- SiClCH3(ads) → SiCH3(ads) + Cl(ads) on C54-TiSi2(131) (Si/Ti termination, a < b < c): r2SCAN+rVV10//rev-vdW-DF2 (remark: not checked against measurements) surface reaction energy ΔE, each adsorbate in its own cell -1.12 eV
- CuCl(110) surface, reaction Cu(N2H4)* + Cl* → Cu vacancy + CuCl(N2H4)(g) at a top Cu atom (originally bonded to 3 Cl), lateral cell area of 1.60 nm²: ωB97M-V//r2SCAN+rVV10 (remark: not checked against measurements; the whole slab distorted, so it may not be the real surface) desorption energy of the etching product 1.87 eV
- nitrogen on the oxygen site with added hydrogen near the interface of a-HfO2 on a-In2O3, distance from interface 1 into the amorphous In2O3: 0.6 Å: HSE06 (remark: one site in one model; one charge is only metastable; the glass itself may hold the carrier; the passivant doesn't stay bonded at the defect; includes a wider rearrangement of the stack; an unsure charge correction; its depth differs with its charge; this method missed its lab check) +6/+5 CTL referenced to the VBM of amorphous In2O3 2.56 eV
- nickel (No. 225), suspended (110)-oriented film, 0.73 nm in thickness,, thickness of 6 atomic planes: PBEsol largest local magnetic moment on any atom 0.75 μ_B, lowest site magnetic moment (largest moment taken as positive) 0.62 μ_B, sum of local magnetic moments per 6-atom cell 4.00 μ_B
- wurtzite aluminum nitride, substitutional silicon impurity at the aluminum site complexed with a substitutional silicon impurity at the aluminum site, charge state 0: r2SCAN QTAIM charge of a single Al atom 3.6 Å away from the defect centre 2.40 e, Al Bader charge averaged over 2 atoms located 3.7 Å from the center of the defect 2.39 e, Al Bader charge averaged over 2 atoms located 4.2 Å from the center of the defect 2.40 e, QTAIM charge of a single N atom 4.3 Å away from the defect centre -2.40 e, QTAIM charge of a single Al atom 4.4 Å away from the defect centre 2.40 e, QTAIM charge of a single Al atom 6.1 Å away from the defect centre 2.40 e
- amorphous Ga-Zn oxide (Ga:Zn = 2:1), O atom (bonded to 1 Ga and 2 Zn; 3.01 Å from the defect) at an O vacancy with one H 4.1 Å away (charge -1; as H on metal; the missing O was bonded to 2 Ga and 1 Zn; the metals nearest to the vacant site are Zn at 1.3 Å, Ga at 1.4 Å, Ga at 2.5 Å, Ga at 3.3 Å and Ga at 3.7 Å): HSE06 on r2SCAN geometries (remark: such values missed their lab check; a learned potential made the glass; metals trap two of the electrons; includes a lasting rearrangement of the glass) C_Q(¹⁷O) 4.52 MHz
- AlP:Se (F-43m, N_Se = 7.6×10²⁰ cm⁻³, 3.12% of P sites), without spin-orbit coupling, periodic arrangement of neutral dopant atoms, undoped bulk r2SCAN cell dimensions: r2SCAN (remark: not checked against measurements) change in energy on doping of the lowest level arising from the conduction band edge splitting -0.151 eV, CB-edge spectral weight in the lowest split level 33 %, energy shift on doping of the second-lowest component of the split conduction band minimum 0.007 eV, spectral weight of the second-lowest level of the split conduction band edge 67 %
- CoSi (P213), N trapped at a vacancy of Co, N next to 3 Si and 1 Co: r2SCAN (remark: rough, from a coarse k-mesh) defect relaxation volume 2.8 Å^3